Q: What does r2SCAN ΔSCF on r2SCAN+rVV10 geometries give for a surface C atom (bonded to 3 H, and to N of the adsorbate; 2.3 Å above the adsorbate-free surface's top heavy atom) beside reacted Sn(NMe2)4 (split into C7H21N3Sn (with CH3 from the slab, with no bond to the surface) and C2H6N (on Si)) on SiO2(101) (α-cristobalite, 4.9 Si–CH3 nm⁻²) (adsorbed at an areal density of 0.61/nm²) (remark: its lab check passed, but had no case like this; other products may be lower)?
A: The C 1s XPS peak position on a binding-energy scale zeroed at the adsorbate-free surface's vacuum level and calibrated with one measured line is 290.95 eV.